Relaxed structures from a DFT study of an O vacancy near the interface of orthorhombic HfO2(100) on amorphous SiO2

They can include metastable forms and reference structures, such as a clean host or a free molecule. Learned potentials proposed many of the starting structures, and made any amorphous part.

A periodic cell (Hf50O173Si37, charge -2), relaxed in HSE06:
260
Lattice="11.2608 0 0 0.0512 11.2991 0 0 0 25.829" pbc="T T T"
O 9.65 7.963 0.019
O 11.173 10.203 0.041
O 6.718 1.062 0.133
O 2.881 6 0.155
O 4.939 7.628 0.231
O 9.278 1.883 0.258
O 0.351 6.764 0.32
O 7.24 8.841 0.269
O 4.888 4.153 0.397
O 2.451 10.914 0.388
Hf 9.074 4.108 0.949
Hf 2.394 1.828 0.956
Hf 1.098 4.959 0.982
Hf 3.551 9.302 1.129
Hf 11.254 8.563 1.21
Hf 5.878 2.789 1.342
Hf 4.62 5.858 1.307
Hf 6.81 10.683 1.273
Hf 10.419 0.601 1.437
Hf 8.195 7.374 1.414
O 8.757 10.703 1.745
O 4.223 1.605 1.778
O 10.864 3.686 1.833
O 6.556 6.191 1.875
O 1.856 8.422 1.899
O 0.943 1.082 2.438
O 7.662 3.317 2.398
O 2.007 3.383 2.417
O 5.316 10.042 2.407
O 3.178 5.556 2.641
O 8.854 5.585 2.566
O 9.884 7.898 2.565
O 6.458 1.01 2.708
O 4.148 7.867 2.658
O 10.989 10.186 2.674
O 0.708 6.114 2.934
O 5.28 4.025 2.993
O 7.48 8.637 2.984
O 3.021 10.674 3.003
O 9.759 1.621 3.091
Hf 4.599 0.507 3.616
Hf 0.254 2.832 3.613
Hf 7.033 5.095 3.648
Hf 2.415 7.289 3.633
Hf 9.242 9.649 3.733
Hf 7.916 1.8 4.022
Hf 3.415 4.056 4.016
Hf 10.261 6.272 4.032
Hf 5.639 8.548 3.985
Hf 1.264 10.825 3.987
O 3.488 1.968 4.44
O 10.291 4.217 4.499
O 5.803 6.492 4.472
O 1.25 8.746 4.5
O 8.069 11.052 4.524
O 0.507 1.275 4.992
O 7.264 3.55 5.027
O 5.044 10.31 5.016
O 2.741 5.796 5.103
O 9.527 8.07 5.06
O 1.66 3.535 5.179
O 8.434 5.802 5.199
O 3.929 8.041 5.249
O 10.68 10.327 5.247
O 6.149 1.286 5.282
O 9.126 2.017 5.731
O 4.653 4.245 5.698
O 0.178 6.51 5.71
O 6.924 8.783 5.676
O 2.464 11.04 5.696
Hf 2.279 1.798 6.27
Hf 9.056 4.069 6.292
Hf 4.547 6.317 6.291
Hf 0.071 8.594 6.286
Hf 6.811 10.849 6.292
Hf 10.308 0.617 6.614
Hf 8.086 7.397 6.624
Hf 3.621 9.632 6.631
Hf 5.816 2.857 6.658
Hf 1.353 5.103 6.661
O 10.886 3.96 7.135
O 6.393 6.207 7.108
O 1.907 8.502 7.13
O 4.103 1.721 7.159
O 8.634 10.763 7.166
O 0.814 1.133 7.544
O 9.874 7.918 7.649
O 5.386 10.176 7.633
O 7.592 3.424 7.671
O 3.134 5.639 7.666
O 1.991 3.366 7.849
O 8.737 5.662 7.821
O 11.004 10.17 7.808
O 6.476 1.127 7.909
O 4.247 7.928 7.851
O 0.757 6.21 8.336
O 7.503 8.524 8.329
O 9.715 1.718 8.376
O 5.232 3.931 8.396
O 3.058 10.774 8.351
Hf 0.169 2.857 8.924
Hf 6.922 5.182 8.913
Hf 2.487 7.374 8.901
Hf 9.223 9.69 8.887
Hf 4.698 0.651 8.957
Hf 10.178 6.357 9.229
Hf 1.231 10.783 9.2
Hf 7.894 1.907 9.318
Hf 3.398 4 9.349
Hf 5.674 8.648 9.291
O 5.676 6.564 9.676
O 1.197 8.706 9.659
O 10.192 4.282 9.781
O 0.675 1.241 10.034
O 3.507 1.97 9.96
O 8.264 11.222 9.959
O 2.745 5.795 10.236
O 9.554 8.12 10.234
O 5.121 10.415 10.213
O 7.301 3.651 10.355
O 8.36 5.928 10.393
O 10.668 10.35 10.35
O 6.124 1.426 10.543
O 1.537 3.556 10.459
O 3.857 8.165 10.528
O 6.959 8.899 10.942
O 4.648 4.288 11.035
O 0.029 6.493 11.013
O 2.241 10.82 11.103
Hf 4.418 6.383 11.444
Hf 0.108 8.632 11.44
Hf 9.013 4.181 11.497
Hf 2.087 1.66 11.578
Hf 6.663 10.913 11.627
Hf 9.796 0.461 11.655
Hf 8.196 7.507 11.837
Hf 1.212 5.111 11.933
Hf 5.893 3.022 12.086
O 6.346 6.34 12.152
O 1.787 8.285 12.332
Hf 3.293 9.538 12.322
O 10.819 3.929 12.426
O 0.29 1.425 12.483
O 8.366 10.973 12.569
O 2.966 5.88 12.808
O 3.464 0.917 12.921
O 2.183 3.328 12.918
O 9.866 8.122 12.886
O 10.897 10.286 12.904
O 8.753 5.766 12.973
O 6.079 1.226 13.063
O 5.18 10.323 13.072
O 7.405 3.809 13.195
O 4.598 7.72 13.173
Si 10.538 2.494 13.27
O 7.277 8.227 13.537
O 4.669 3.396 13.618
Si 6.073 7.205 13.562
Si 4.787 0.493 13.744
O 0.772 5.821 13.8
Si 10.288 9.259 13.99
Si 7.777 5.135 14.118
Si 3.173 3.491 14.206
O 2.724 9.842 14.234
Si 2.253 6.1 14.316
O 6.46 5.996 14.617
O 11.249 2.683 14.732
O 0.289 8.739 14.847
O 2.919 4.842 15.081
O 9.149 9.585 15.101
O 2.494 7.403 15.226
Si 1.866 8.9 15.198
O 2.877 2.35 15.349
O 4.788 0.685 15.373
O 8.662 4.97 15.47
O 0.4 0.305 15.961
Si 11.135 1.826 16.065
Si 4.088 1.863 16.275
O 9.475 7.346 16.442
O 9.556 1.687 16.46
O 5.057 3.16 16.514
Si 9.172 8.935 16.587
Si 9.386 5.757 16.69
O 1.768 9.502 16.733
O 10.792 5.029 17.028
Si 0.54 10.478 17.127
O 0.625 2.661 17.24
O 7.496 3.05 17.307
O 7.741 9.133 17.386
O 10.383 9.687 17.379
Si 6.036 3.555 17.722
O 3.642 1.436 17.799
Si 8.747 2.166 17.755
Si 11.097 3.805 18.054
O 8.623 5.552 18.092
O 6.089 5.126 18.152
O 0.762 0.028 18.492
O 8.193 0.885 18.561
O 9.758 3.076 18.645
Si 7.048 8.895 18.848
O 5.556 2.713 19.018
Si 7.331 5.794 18.983
O 5.435 9.021 19.143
Si 4.216 1.851 19.268
O 0.695 4.306 19.306
O 7.298 7.368 19.265
O 1.279 6.869 19.663
Si 8.434 0.076 19.925
O 7.738 9.949 19.864
O 0.581 9.34 20.02
Si 0.319 10.913 19.964
O 4.625 0.52 20.07
O 10.03 11.157 20.194
O 3.292 2.673 20.341
Si 1.169 5.408 20.347
O 7.469 5.079 20.421
O 3.085 8.681 20.407
Si 1.548 8.2 20.543
Si 4.688 8.768 20.577
O 2.637 5.093 20.908
O 1.01 0.436 21.12
O 7.921 0.971 21.146
O 5.083 4.356 21.196
O 5.207 7.435 21.336
Si 3.571 3.895 21.4
O 0.193 5.496 21.643
Si 4.663 0.184 21.654
Si 6.579 4.634 21.687
O 5.07 9.921 21.652
O 1.04 7.923 22.059
O 7.223 3.286 22.27
O 3.261 0.426 22.357
Si 7.219 1.688 22.373
Si 1.692 0.653 22.55
O 5.723 1.095 22.462
O 6.492 5.78 22.829
Si 0.452 6.602 22.809
Si 5.46 7.029 22.885
O 3.363 3.648 22.993
O 1.387 2.128 23.139
O 4.081 6.695 23.63
O 8.058 1.381 23.729
O 10.356 6.743 23.665
O 6.16 8.23 23.738
O 1.238 10.872 23.654
O 1.623 6.223 23.831
Si 2.509 2.84 24.118
Si 2.824 6.956 24.657
O 3.311 1.731 24.944
Si 7.906 1.902 25.232
O 2.66 8.478 25.157
Si 5.86 8.671 25.247
Si 1.15 11.051 25.243
Si 10.153 6.422 25.261
O 1.873 3.568 25.476
O 10.643 4.783 25.512
O 7.425 3.402 25.589
O 5.192 10.092 25.634
O 0.586 1.217 25.749
O 8.604 5.879 25.801

A periodic cell (Hf100O347Si74, charge +2), relaxed in HSE06:
521
Lattice="11.312 11.2991 0 -11.2096 11.2991 0 0 0 25.829" pbc="T T T"
O -1.618 7.974 0.015
O -1.575 19.264 0.014
O -0.044 21.518 0.036
O -0.095 10.225 0.056
O 2.868 6.014 0.15
O -6.33 7.647 0.228
O 4.936 7.647 0.21
O -4.496 12.366 0.167
O 6.765 12.373 0.153
O 2.907 17.307 0.184
O 0.334 6.764 0.326
O -4.028 8.84 0.267
O 7.234 8.841 0.27
O -1.942 13.194 0.303
O 9.325 13.202 0.294
O 0.372 18.047 0.338
O -8.814 10.915 0.389
O 2.445 10.92 0.396
O -6.348 15.431 0.447
O 4.917 15.44 0.434
Hf -2.183 4.109 0.938
Hf 1.087 4.954 0.94
Hf -8.803 13.128 0.937
Hf 2.454 13.131 0.94
Hf 1.128 16.238 0.946
Hf -2.137 15.4 0.956
Hf -7.72 9.285 1.081
Hf 3.544 9.289 1.076
Hf -0.01 8.568 1.193
Hf 0.038 19.865 1.181
Hf 4.615 5.88 1.268
Hf -4.452 10.672 1.266
Hf 6.804 10.682 1.257
Hf 4.667 17.173 1.282
Hf -3.067 7.375 1.398
Hf -0.785 11.903 1.443
Hf 10.476 11.899 1.424
Hf -5.326 14.078 1.367
Hf 5.934 14.083 1.352
Hf -3.02 18.672 1.402
O -0.393 3.697 1.842
O -2.501 10.7 1.771
O 8.756 10.698 1.754
O -6.982 12.886 1.792
O 4.272 12.896 1.794
O -4.711 6.186 1.885
O 1.852 8.428 1.903
O -0.35 14.984 1.861
O -4.662 17.474 1.885
O 1.896 19.72 1.903
O 0.944 1.083 2.449
O 2.02 3.385 2.432
O -5.944 10.048 2.408
O 5.316 10.056 2.409
O -3.533 14.609 2.438
O 7.726 14.616 2.416
O 2.066 14.688 2.435
O 0.994 12.385 2.468
O -2.404 5.584 2.568
O -7.112 7.877 2.645
O -1.375 7.898 2.554
O 4.156 7.876 2.634
O -2.356 16.88 2.581
O -1.323 19.193 2.554
O 3.231 5.563 2.655
O -0.267 10.185 2.698
O -4.736 12.298 2.747
O 6.517 12.31 2.72
O 3.289 16.86 2.676
O -0.215 21.48 2.669
O 0.73 6.114 2.943
O -3.778 8.642 2.991
O 7.479 8.628 2.992
O -8.242 10.67 3.028
O 3.016 10.677 3.048
O 5.352 15.27 3.047
O 0.778 17.402 2.955
O -1.488 1.613 3.109
O -1.438 12.909 3.136
O -5.904 15.263 3.059
Hf 0.265 2.826 3.59
Hf -4.227 5.081 3.629
Hf 2.42 7.292 3.598
Hf -6.619 11.796 3.594
Hf 4.645 11.807 3.597
Hf 0.318 14.123 3.615
Hf -4.177 16.382 3.636
Hf 2.463 18.583 3.599
Hf -2.021 9.647 3.711
Hf 9.237 9.65 3.698
Hf 3.427 4.045 3.994
Hf -0.991 6.267 3.996
Hf -5.629 8.548 3.952
Hf 5.631 8.555 3.953
Hf -10.003 10.822 3.967
Hf 1.262 10.828 3.992
Hf -3.279 13.094 4.031
Hf 7.976 13.096 4.002
Hf 3.475 15.34 4.007
Hf -0.944 17.567 4.006
O -0.951 4.212 4.516
O -5.447 6.494 4.485
O 5.806 6.494 4.48
O 1.246 8.739 4.51
O 8.07 11.046 4.527
O 3.532 13.249 4.479
O -7.718 13.25 4.466
O -0.907 15.508 4.536
O 1.308 20.039 4.511
O -3.163 11.049 4.572
O 0.518 1.274 5.019
O -1.72 8.06 5.04
O -6.205 10.309 5.022
O 5.048 10.313 5.027
O 7.333 14.842 5.049
O -1.675 19.366 5.046
O 2.749 5.791 5.103
O 0.559 12.574 5.052
O -3.921 14.846 5.071
O 2.792 17.093 5.117
O 1.673 3.525 5.198
O -2.822 5.794 5.187
O -7.327 8.039 5.24
O 3.924 8.047 5.231
O 1.723 14.825 5.217
O -2.774 17.098 5.199
O -0.533 21.626 5.244
O -0.585 10.325 5.309
O -5.034 12.582 5.333
O 6.211 12.583 5.302
O 0.174 6.5 5.72
O -4.325 8.792 5.68
O 6.917 8.783 5.684
O -8.804 11.035 5.718
O 2.448 11.035 5.741
O 9.185 13.305 5.749
O -6.547 15.535 5.72
O 4.71 15.537 5.721
O 0.217 17.797 5.731
O -2.077 13.304 5.803
Hf 4.568 6.314 6.238
Hf -8.919 13.082 6.24
Hf 4.613 17.602 6.247
Hf 0.122 19.886 6.246
Hf -2.186 4.051 6.254
Hf 0.084 8.572 6.258
Hf -4.421 10.835 6.272
Hf 6.829 10.842 6.259
Hf 2.344 13.08 6.272
Hf -2.134 15.367 6.274
Hf 1.367 5.096 6.622
Hf -3.169 7.386 6.554
Hf -7.63 9.623 6.581
Hf 3.645 9.633 6.597
Hf -0.89 11.908 6.646
Hf 10.374 11.909 6.589
Hf 5.89 14.147 6.641
Hf -5.36 14.169 6.638
Hf 1.417 16.406 6.635
Hf -3.121 18.69 6.572
O -4.859 6.21 7.109
O 1.92 8.514 7.13
O -4.805 17.484 7.102
O 1.962 19.807 7.132
O -0.361 3.955 7.164
O 8.645 10.769 7.153
O -7.087 13.025 7.167
O 4.167 13.016 7.188
O -0.313 15.24 7.181
O -2.637 10.795 7.264
O 0.835 1.119 7.586
O -1.406 7.929 7.617
O -5.871 10.188 7.641
O 0.879 12.427 7.641
O -1.345 19.22 7.629
O 3.158 5.621 7.662
O 5.4 10.198 7.661
O -3.587 14.713 7.729
O 7.665 14.712 7.699
O 3.199 16.933 7.681
O -2.515 5.644 7.785
O -6.998 7.93 7.831
O 4.285 7.929 7.817
O -2.458 16.955 7.814
O -0.208 21.461 7.803
O 1.991 3.363 7.886
O -0.283 10.168 7.902
O 6.551 12.447 7.941
O 2.043 14.676 7.899
O -4.698 12.436 7.976
O 0.784 6.236 8.315
O -3.748 8.525 8.318
O 7.504 8.507 8.326
O 0.823 17.521 8.349
O -1.516 1.716 8.412
O -8.188 10.755 8.368
O 3.068 10.754 8.376
O -5.952 15.222 8.418
O 5.302 15.239 8.406
O -1.477 13.014 8.517
Hf 2.532 7.373 8.822
Hf 0.19 2.836 8.902
Hf -4.331 5.172 8.869
Hf -2.067 9.661 8.911
Hf 9.186 9.691 8.853
Hf -6.519 11.946 8.876
Hf 4.784 11.92 8.937
Hf 0.246 14.195 8.919
Hf -4.28 16.503 8.883
Hf 2.543 18.694 8.851
Hf -1.083 6.33 9.096
Hf -10.046 10.77 9.132
Hf -5.583 8.632 9.221
Hf 1.245 10.765 9.182
Hf -1.039 17.687 9.161
Hf 3.428 4.009 9.289
Hf 5.688 8.667 9.271
Hf 7.957 13.203 9.321
Hf -3.342 13.26 9.339
Hf 3.479 15.332 9.302
O 1.262 8.71 9.649
O -5.56 6.574 9.664
O 5.677 6.566 9.671
O 1.274 20.031 9.66
O -0.974 4.295 9.797
O -0.959 15.607 9.819
O 8.204 11.2 9.903
O -7.7 13.239 9.916
O 3.561 13.258 9.92
O 0.619 1.192 10.111
O 2.729 5.785 10.21
O -1.656 8.06 10.155
O -6.09 10.435 10.231
O -2.908 11.24 10.213
O 0.598 12.519 10.172
O 2.79 17.116 10.238
O -1.639 19.429 10.214
O -2.868 5.924 10.347
O 5.101 10.412 10.279
O -0.545 21.632 10.338
O -3.954 15.013 10.409
O 7.338 14.987 10.39
O -2.832 17.256 10.379
O 3.88 8.141 10.483
O -7.36 8.165 10.503
O -0.499 10.249 10.522
O 1.614 3.482 10.566
O -5.083 12.74 10.57
O 6.2 12.744 10.589
O 1.661 14.829 10.574
O 6.981 8.929 10.93
O -4.2 8.991 10.859
O 0.026 6.469 10.958
O -6.595 15.567 11.042
O 4.698 15.587 11.029
O 0.043 17.823 11.003
O -2.144 2.186 11.136
O -8.946 10.826 11.126
O 2.32 10.889 11.086
O -2.193 13.525 11.213
Hf 4.45 6.369 11.409
Hf 0.199 8.441 11.383
Hf 4.513 17.672 11.412
Hf 0.159 19.921 11.418
Hf -2.237 4.251 11.467
Hf -4.659 10.923 11.514
Hf -1.071 11.925 11.469
Hf -9.002 12.846 11.474
Hf 2.304 12.898 11.492
Hf -2.208 15.6 11.503
Hf 6.765 10.945 11.624
Hf -3.034 7.543 11.738
Hf 10.08 11.726 11.666
Hf 1.263 5.162 11.781
Hf 1.307 16.561 11.824
Hf -3.006 18.85 11.82
O -4.868 6.408 12.111
Hf -5.33 14.365 12.117
Hf 5.974 14.356 12.096
O -4.849 17.642 12.141
Hf 3.47 9.522 12.19
O 1.883 8.309 12.276
Hf -7.937 9.424 12.303
O 1.859 19.48 12.271
O -0.357 15.237 12.445
O -0.44 3.931 12.476
O 8.498 11.035 12.527
O 0.373 1.473 12.627
O -1.446 8.497 12.709
O 0.446 12.741 12.661
O 2.956 5.855 12.761
O 3.083 17.113 12.807
O -2.428 5.887 12.937
O 3.668 12.429 12.864
O -7.578 12.492 12.855
O -1.348 19.475 12.864
O -0.212 21.58 12.908
O -6.11 10.408 13.011
O 5.231 10.403 13.044
O -2.44 17.104 12.976
O 4.607 7.738 13.123
O -6.636 7.76 13.124
O -1.723 10.993 13.079
O -4.97 12.523 13.077
O 6.242 12.596 13.118
O 1.921 3.36 13.232
O -3.763 3.893 13.167
O 2.003 14.602 13.215
O -3.763 15.125 13.206
Si 0.327 2.873 13.412
O -3.982 8.38 13.397
Si 0.395 14.183 13.399
Si 6.085 7.223 13.546
Si -5.133 7.298 13.508
O 7.27 8.265 13.509
O 0.714 5.872 13.631
O -6.62 14.848 13.615
O 4.657 14.788 13.584
Si -6.348 11.877 13.725
Si 4.921 11.859 13.747
O 0.87 17.121 13.739
Si -1.328 9.639 13.893
O 2.802 10.018 14.025
Si -0.89 20.568 14.001
Si -3.394 5.232 14.1
O -8.553 9.871 14.145
Si -3.411 16.466 14.141
Si 2.157 6.231 14.206
O 0.241 9.461 14.255
Si 2.34 17.42 14.293
Si 3.181 3.654 14.369
Si 3.266 14.835 14.359
O -4.703 6.124 14.57
O -4.744 17.321 14.602
O -0.186 14.088 14.844
O 0.377 19.998 14.806
O -0.222 2.692 14.864
Si 1.744 9.184 14.887
O 2.208 7.626 14.967
O 2.832 5.052 15.107
O 9.195 9.621 15.106
O 2.614 18.744 15.143
O -2.275 9.526 15.174
O 2.955 16.196 15.155
Si 1.943 20.222 15.155
O -6.432 12.083 15.336
O -2.533 5.033 15.442
O 4.856 12.019 15.367
O 2.93 13.651 15.413
O -8.343 13.774 15.434
O -2.531 16.299 15.473
O 0.336 11.707 15.947
O -10.827 11.603 15.976
Si -0.235 1.77 16.193
Si -0.232 13.18 16.176
Si -7.111 13.22 16.322
Si 4.162 13.152 16.334
O -1.669 7.357 16.45
O -1.734 18.672 16.41
O 1.636 9.594 16.46
O -1.79 13.015 16.546
O 5.071 14.501 16.507
O -6.185 14.551 16.517
O 9.517 12.894 16.564
Si -2.016 20.26 16.606
Si -1.848 5.778 16.722
Si -2.115 8.902 16.658
O -9.434 9.523 16.67
Si -1.841 17.097 16.718
O -0.475 4.998 17.065
Si 0.493 10.542 17.075
O -0.446 16.357 17.069
Si 0.647 21.759 17.139
O 0.546 2.614 17.323
O -0.9 9.732 17.343
O 0.581 13.987 17.306
O 7.512 14.432 17.251
O -3.771 14.461 17.327
O 7.776 9.169 17.41
O -0.763 20.965 17.372
O -3.527 9.043 17.464
Si 6.057 14.927 17.717
O -7.542 12.743 17.812
O 3.73 12.705 17.832
Si -2.579 13.541 17.848
Si 8.684 13.498 17.807
Si -5.227 14.966 17.753
Si -0.221 3.791 18.128
O -2.673 5.626 18.081
Si -0.181 15.152 18.131
O 6.117 16.493 18.143
O -2.637 16.908 18.09
O -5.174 16.533 18.171
O -10.309 11.258 18.5
O 0.893 11.292 18.451
O -3.183 12.283 18.643
O 8.021 12.291 18.63
O -1.594 3.104 18.674
O -1.531 14.437 18.708
Si -4.234 8.88 18.938
Si 7.06 8.939 18.877
Si -3.95 5.814 19.017
O -5.701 14.1 19.024
O 5.592 14.076 19.004
Si -3.908 17.155 19.015
O 5.441 9.054 19.143
O -5.85 9.02 19.177
O 7.321 7.422 19.317
Si -6.994 13.179 19.299
Si 4.293 13.171 19.302
O 0.721 15.631 19.346
O 0.66 4.28 19.357
O -3.979 7.366 19.4
O 1.239 6.861 19.654
O 1.293 18.204 19.689
O -3.531 9.973 19.894
O 7.754 9.989 19.888
Si 0.323 10.912 19.92
O 10.031 11.312 19.944
Si -2.8 11.406 19.941
Si 8.452 11.436 19.925
Si 0.359 22.235 19.947
O 0.535 9.334 20.004
O -1.227 11.228 20.005
O -6.533 11.861 20.084
O 4.755 11.866 20.107
O 0.513 20.654 20.107
O 3.327 13.982 20.337
O -3.8 5.011 20.403
Si 1.148 5.411 20.364
O 3.059 8.681 20.353
O -8.244 8.755 20.397
O -7.948 13.98 20.352
O -3.766 16.387 20.419
Si 1.209 16.741 20.374
Si 1.523 8.2 20.521
Si -6.639 8.785 20.596
Si 4.661 8.771 20.559
Si 1.544 19.536 20.575
O 2.625 5.11 20.91
O 2.683 16.417 20.909
O 1.033 11.715 21.11
O -10.262 11.758 21.132
O -3.21 12.235 21.239
O 8.049 12.256 21.23
O -6.14 15.65 21.21
O 5.121 15.648 21.198
O -6.159 7.437 21.35
O 5.179 7.433 21.315
Si 3.553 3.909 21.405
Si 3.605 15.207 21.396
O 0.173 5.502 21.657
O -6.236 9.931 21.669
O 5.015 9.91 21.657
Si -6.544 11.502 21.667
Si 4.724 11.483 21.681
Si -4.642 15.931 21.693
Si 6.62 15.913 21.688
O 0.233 16.804 21.666
O 1.042 7.93 22.049
O 1.1 19.227 22.105
O -7.964 11.778 22.326
O 3.304 11.763 22.338
O -3.986 14.583 22.267
O 7.244 14.57 22.305
Si -3.978 12.987 22.403
Si 7.282 12.973 22.415
Si -9.536 11.971 22.538
Si 1.729 11.951 22.532
O 5.804 12.339 22.519
O -5.47 12.384 22.488
O -4.777 5.791 22.799
Si 0.436 6.62 22.802
O -4.734 17.084 22.83
Si 0.488 17.905 22.828
Si -5.831 7.02 22.877
Si 5.448 7.037 22.862
O 3.346 3.668 23
O 3.393 14.954 22.989
O 1.416 13.419 23.138
O 1.365 2.136 23.152
O 4.07 6.715 23.626
O -10.011 10.879 23.65
O -0.919 6.765 23.663
O -5.12 8.225 23.723
O 6.158 8.238 23.715
O 1.241 10.876 23.656
O -0.874 18.04 23.675
O 4.128 17.964 23.67
O 1.598 6.234 23.838
O -3.147 12.7 23.769
O 8.135 12.686 23.767
O 1.646 17.503 23.864
Si 2.499 2.844 24.107
Si 2.544 14.134 24.099
Si 2.81 6.962 24.637
Si 2.856 18.24 24.66
O -7.902 13.038 24.943
O 3.352 13.035 24.943
Si -1.12 6.432 25.247
O 2.642 8.482 25.16
Si -5.402 8.678 25.226
Si 5.867 8.683 25.218
Si -10.111 11.06 25.231
Si 1.146 11.064 25.238
O 2.688 19.766 25.163
Si -3.31 13.209 25.262
Si 7.957 13.213 25.253
Si -1.078 17.715 25.259
O 1.871 3.568 25.478
O -0.627 4.785 25.502
O 1.915 14.864 25.47
O -0.586 16.066 25.515
O -6.068 10.099 25.63
O 5.197 10.101 25.625
O -3.801 14.704 25.635
O 7.466 14.71 25.616
O 0.588 1.224 25.759
O -2.662 5.885 25.803
O 0.635 12.526 25.77
O -2.617 17.173 25.816
